Simulation summary

## gaseous Hf(OMe)4(py), name: tetramethoxo(pyridine)hafnium
r2SCAN-D4//ωB97X-D3(BJ) results
remark: not checked against measurements
vertical IP: 8.00 eV
adiabatic ionization energy: 7.64 eV
adiabatic electron affinity (EA_a): 0.62 eV
VDE of the anion: 1.10 eV

## gaseous SbCl2(OSiMe3), name: dichloro(trimethylsiloxo)antimony
B2GP-PLYP-D3(BJ)//ωB97X-D3(BJ) results
remark: not checked against measurements
vertical IP: 10.19 eV
adiabatic ionization energy: 9.17 eV
adiabatic electron affinity (EA_a): 1.55 eV
VDE of the anion: 3.18 eV

## gaseous VCl3(NEt2), name: trichloro(diethylamido)vanadium
PBE0-D3(BJ)//ωB97X-D3(BJ) results
remark: not checked against measurements
vertical IP: 8.40 eV
EA_v: 2.27 eV
adiabatic electron affinity (EA_a): 2.80 eV
VDE of the anion: 3.16 eV

## gaseous Cr(C6H6), name: (benzene)chromium
r2SCAN-D4//ωB97X-D3(BJ) results
remark: not checked against measurements
vertical IP: 5.83 eV
adiabatic ionization energy: 5.57 eV
EA_v: -0.06 eV
adiabatic electron affinity (anion is a weakly bound complex of fragments): 0.18 eV
vertical photodetachment energy of the anion (loosely associated fragments): 0.42 eV

## gaseous SiMe2Ph, name: dimethyl(phenyl)silicon
CCSD(T)//ωB97X-D3(BJ) results
remark: not checked against measurements
vertical IP: 6.87 eV
adiabatic ionization energy: 5.94 eV
EA_v: 0.68 eV
adiabatic electron affinity (EA_a): 1.21 eV
VDE of the anion: 1.70 eV

## gaseous SeMe(OtBu), name: (tert-butoxo)(methyl)selenium
CCSD(T)//ωB97X-D3(BJ) results
remark: not checked against measurements
vertical IP: 8.27 eV
adiabatic ionization energy: 7.77 eV
adiabatic electron affinity (EA_a): 0.34 eV
VDE of the anion: 1.95 eV

## gaseous AlBr3(thf), name: tribromo(tetrahydrofuran)aluminium
CCSD(T)//ωB97X-D3(BJ) results
remark: not checked against measurements
vertical IP: 9.98 eV
adiabatic ionization energy: 9.29 eV
adiabatic electron affinity (anion is a weakly bound complex of fragments): 0.22 eV
vertical photodetachment energy of the anion (loosely associated fragments): 2.86 eV

## gaseous Te(OH)(OtBu), name: (tert-butoxo)(hydroxo)tellurium
ωB97M-V//ωB97X-D3(BJ) results
remark: not checked against measurements
vertical IP: 8.11 eV
adiabatic ionization energy: 7.81 eV
adiabatic electron affinity (EA_a): 1.06 eV
VDE of the anion: 2.79 eV

## gaseous IrOBr, name: bromooxoiridium
B2GP-PLYP-D3(BJ)//ωB97X-D3(BJ) results
remark: not checked against measurements; this method's vertical and adiabatic electronic energies are in an impossible order, so at least one is poor
vertical IP: 9.76 eV

## gaseous S(NEtMe)2, name: bis(ethylmethylamido)sulfur
B2GP-PLYP-D3(BJ)//ωB97X-D3(BJ) results
remark: not checked against measurements
vertical IP: 8.04 eV
adiabatic ionization energy: 7.02 eV

## gaseous Ti(tBu)(OMe)3, name: (tert-butyl)trimethoxotitanium
PBE0-D3(BJ)//ωB97X-D3(BJ) results
remark: not checked against measurements
vertical IP: 7.71 eV
adiabatic ionization energy: 6.90 eV
adiabatic electron affinity (EA_a): 0.28 eV
VDE of the anion: 1.03 eV

## gaseous Sc(OMe)3, name: trimethoxoscandium
r2SCAN-D4//ωB97X-D3(BJ) results
remark: not checked against measurements; this method's vertical and adiabatic electronic energies are in an impossible order, so at least one is poor
vertical IP: 8.42 eV
adiabatic ionization energy: 8.53 eV

## gaseous BMe2(CH2Ph), name: (benzyl)dimethylborane
ωB97M-V//ωB97X-D3(BJ) results
vertical IP: 8.51 eV
adiabatic ionization energy: 8.23 eV

## gaseous TiCl3(NCO), name: trichloro(isocyanato)titanium
CCSD(T)//ωB97X-D3(BJ) results
remark: not checked against measurements
vertical IP: 11.40 eV
adiabatic ionization energy: 10.97 eV

## gaseous BMe2(tBu), name: (tert-butyl)dimethylborane
B2GP-PLYP-D3(BJ)//ωB97X-D3(BJ) results
vertical IP: 9.69 eV
adiabatic ionization energy: 8.69 eV

## gaseous MnCp(C2Me2)(CO), name: (2-butyne)(carbonyl)(cyclopentadienyl)manganese
PBE0-D3(BJ)//ωB97X-D3(BJ) results
remark: not checked against measurements; a ground state's spin is unsure
vertical IP: 6.45 eV
adiabatic ionization energy: 6.28 eV
adiabatic electron affinity (EA_a): 0.80 eV
VDE of the anion: 1.48 eV

## gaseous NbF5(OMe2), name: (dimethyl ether)pentafluoroniobium
ωB97M-V//ωB97X-D3(BJ) results
remark: not checked against measurements
vertical IP: 11.74 eV
ionization energy (adiabatic, cation in loosely held pieces): 10.41 eV
EA_v: 0.64 eV
adiabatic electron affinity (EA_a): 1.50 eV
VDE of the anion: 2.27 eV

## gaseous Co(MeCp)H, name: hydrido(methylcyclopentadienyl)cobalt
CCSD(T)//ωB97X-D3(BJ) results
remark: not checked against measurements
vertical IP: 8.23 eV
AIE (cation rearranges): 7.35 eV
EA_v: 0.93 eV
adiabatic electron affinity (EA_a): 1.11 eV
VDE of the anion: 1.13 eV

## gaseous Cu(nacnac)(NCMe), name: (acetonitrile)(N,N'-dimethyl-2,4-pentanediiminato)copper
PBE0-D3(BJ)//ωB97X-D3(BJ) results
remark: not checked against measurements
vertical IP: 6.45 eV
AIE (cation rearranges): 5.94 eV

## gaseous Cu(thd)2, name: bis(2,2,6,6-tetramethyl-3,5-heptanedionato)copper
ωB97M-V//ωB97X-D3(BJ) results
remark: not checked against measurements
vertical IP: 8.05 eV
EA_v: 0.41 eV
adiabatic electron affinity (EA_a): 1.36 eV
VDE of the anion: 2.53 eV

## gaseous Pd(NH2)(acac), name: (acetylacetonato)(amido)palladium
ωB97M-V//ωB97X-D3(BJ) results
remark: not checked against measurements
vertical IP: 8.33 eV
adiabatic ionization energy: 7.54 eV
EA_v: 0.92 eV
adiabatic electron affinity (EA_a): 1.62 eV
VDE of the anion: 2.23 eV

## gaseous Ta(NH2)5, name: pentaamidotantalum
CCSD(T)//ωB97X-D3(BJ) results
remark: not checked against measurements
vertical IP: 8.41 eV
adiabatic ionization energy: 7.68 eV
adiabatic electron affinity (EA_a): 0.06 eV
VDE of the anion: 0.52 eV

## gaseous Co(CO)2(NO)(OH2), name: aquadicarbonyl(nitrosyl)cobalt
B2GP-PLYP-D3(BJ)//ωB97X-D3(BJ) results
remark: not checked against measurements; an electronic state is unsure
vertical IP: 8.20 eV

## gaseous MnCp(CO)2(NH3), name: amminedicarbonyl(cyclopentadienyl)manganese
ωB97M-V//ωB97X-D3(BJ) results
remark: not checked against measurements
vertical IP: 6.42 eV
vertical photodetachment energy of the anion (loosely associated fragments): 1.79 eV